Formula, Space group, Case, experiment, Functional, Remark, Result
Ta₂ZnS₄, P3̄m1, "nickel dopant on a zinc site (Ni_Zn), substitution level 1/4", -, vdW-DF, -, total magnetic moment per cell 0.727 μ_B; maximum spin magnetic moment on a single atom 0.455 μ_B
Ga₂AlAs₃, P3m1, "neutral arsenic-on-aluminum antisite defect (As_Al), 24-atom supercell", -, r2SCAN meta-GGA, -, computed energy gap between occupied and unoccupied states 0.000 eV
ordered Sn₀.₅Si₀.₅O₂, Cmmm, "(010) face, 9.7 Å thick film", -, MACE-MPA-0 (machine-learned potential), -, surface energy 1.2 J/m^2
Li2AgIn2, R3m, -, -, PET-MAD-S 1.6 (machine-learned potential), -, atomic volume 19 Å^3/atom
zinc-blende AlAs, F4̄3m, "(110) face, 4.1 Å thick film", AlAs (F-43m): ionisation energy = 6 eV, DFT (PBE), -, ionization energy 5.6 eV
CrGeTe2, Pnnm, -, -, DFT (PBE), -, ΔHf 0.0 eV/atom
α-ZrSi, Pnma, "(100) face, 10.4 Å thick film", -, optB88-vdW, -, WF 3.1 eV
TiS₂, P3̄m1, "2D sheet, 1 ML", -, DFT-LDA, -, WF 6.0 eV
Sb2SSeTe, -, "neutral Te vacancy (3-fold site) in a sheet, 20-atom cell, from the pure elements", -, MS2, doubtful: it includes the strain energy of another functional's geometry, formation energy 1.2 eV
As4P, Cm, -, -, PBE+D3(BJ), -, electronic DOS in a window of about ±0.4 eV centered on the Fermi energy 0.142 states/eV per atom
AlIn₃Ga₂Sb₆, P1, -, -, r2SCAN meta-GGA, -, atomic volume 32 Å^3/atom
Mo2SSe3, P3m1, "Sc substituting for Mo (next to 6 Se), 1 in 8", -, PET-OMat-S+D3(BJ) (machine-learned potential), -, substitution energy E_sub -0.2 eV
MnS, R3̄m, "cadmium dopant on a manganese site (Cd_Mn), substitution level 1/14", -, PBE+rVV10L+U, -, computed width of the largest electronic gap close to EF 2.010 eV; computed energy gap between occupied and unoccupied states 2.010 eV
pyrite-type PdSe₂, -, "(001) face, 12.5 Å thick film", -, DFT-LDA, doubtful: it includes the strain energy of another functional's geometry, surface energy 0.5 J/m^2
In₂Al₄PAs₅, P3m1, "zinc dopant on an aluminum site (Zn_Al) (next to 2 Al, 3 As and 3 P), substitution level 1/12", -, DFT (PBEsol), -, substitution energy E_sub 0.8 eV
Al6P4SbAs, Cm, -, -, PBE0@PBE, -, computed min. direct gap 2.390 eV
Mg2TiGeO6, R3, -, -, AM05, -, CBM effective mass 1.35 mₑ
marcasite FeTe2, Pnnm, "(001) surface, 7.7 Å film", -, r2SCAN meta-GGA, doubtful, electron affinity (EA) 4.8 eV
NaMoSO, R3m, "(112̄0) face, 7.6 Å thick film", -, r²SCAN+rVV10, -, WF 2.7 eV
ordered InP₀.₈As₀.₂, R3m, -, -, DFT (PBEsol), -, ΔHf -0.2 eV/atom
ordered InP₀.₅As₀.₅, Pmn2₁, -, -, DFT (PBEsol), -, lattice constant a 4.222 Å; b 7.310 Å; cell length c 6.924 Å; density 5.215 g/cm^3; mean nearest-neighbor separation 2.566 Å; In–neighbour distance averaged over the 4 closest atoms 2.590 Å
TaC, I4/mmm, "neutral interstitial oxygen (Oᵢ), biaxially strained by -1.6% in the (001) plane, cell of 32 atoms", -, DFT (PBE), -, electronic DOS in a window of about ±0.4 eV centered on the Fermi energy 0.294 states/eV per atom
In₆P₂Sb₃As, Pmm2, -, -, r2SCAN meta-GGA, -, density 5.358 g/cm^3; mean nearest-neighbor separation 2.665 Å; lattice constant a 4.428 Å; b 13.30 Å; cell length c 6.269 Å; As–neighbour distance averaged over the 4 closest atoms 2.682 Å
CoPd, P-3m1, "(10-10) surface, 9.1 Å film", -, vdW-DF2, doubtful: it includes the strain energy of another functional's geometry, surface energy 1.1 J/m^2